DFT results

| crystal | system | functional | remark | result |
|---|---|---|---|---|
| monoclinic ZrO2(-111) hydroxylated to 4.5 bridged OH groups/nm² | C atom (in C9H17N2Zr; bonded to 3 H and N; one of 4 alike) of the adsorbed product of the step O-H* + ZrCp(NMe2)3 → O-Zr(C5H5)(NMe2)2* + HNMe2, surface concentration Γ = 0.75 nm⁻² | r2SCAN ΔSCF on r2SCAN+rVV10 geometries | not checked against measurements; the product may have lower forms | initial-state part of the C 1s shift (relative to C bonded to 3 H and N in gaseous ZrCp(NMe2)3) 0.35 eV |
| 4H-silicon carbide | O-on-C substitution adjacent to a N-on-C substitution, 4H polytype, charge -1, C1 symmetry, atom: the defect's N, with 3 Si as neighbours | r²SCAN | - | Einstein frequency along the stiffest axis (all other atoms fixed) 798 1/cm; ν̃_E (intermediate-stiffness axis, all other atoms fixed) 747 1/cm; lowest vibrational wavenumber from the single-atom partial Hessian (all other atoms frozen) 462 1/cm |
| hydroxylated monoclinic HfO2 (-111) facet with 2.3 terminal OH and 2.3 μ-OH groups per nm² | O atom (in H2O2Zr; bonded to H and Zr) of the adsorbed product of the step O-H* + O-Zr(OH)3* → (O)2Zr(OH)2* + H2O (earlier: ZrCl4 binds at O-H and loses Cl as HCl, then H2O replaces the grafted group's Cl with OH, releasing HCl (three times)), surface concentration Γ = 0.76 nm⁻² | PBEsol ΔSCF on r2SCAN+rVV10 geometries | its lab check passed, but had no case like this; the product may have lower forms | O 1s binding energy (referenced to the vacuum level of the adsorbate-free surface, calibrated to one measured line) 537.00 eV; O 1s CLS relative to the substrate component 1.65 eV |
| β-Si3N4(0001) slab terminated by 6.0 OH and 6.0 NH per square nanometer of surface | N atom (in C16H40N4Ta, which has no bond to the surface; bonded to H, 2 C and Ta; donating an H bond to O) of reacted Ta(NtBu)(NEt2)3 (turned into C16H40N4Ta (with H from the slab, with no bond to the surface)), surface concentration Γ = 0.67 nm⁻² | PBEsol ΔSCF on r2SCAN+rVV10 geometries | its lab check passed, but had no case like this; the surface is metastable, as it has a lower form; other products may be lower | N 1s binding energy (referenced to the vacuum level of the adsorbate-free surface, calibrated to one measured line) 405.31 eV; N 1s CLS relative to the substrate component 2.39 eV |